First-principles data

At the DFT-LDA level, a bilayer of α-In2Se3 (fourfold side up) on α-In2Se3 (fourfold side down) midway between AbBcA BcAaB and AbBcA CaBbC stacking (sites lettered from the bottom, anions in capitals) (remark: not checked against measurements) shows an energy relative to AbBcA BcAaB stacking of 36.40 meV per unit cell and an interlayer spacing between the facing atomic planes of 2.938 Å.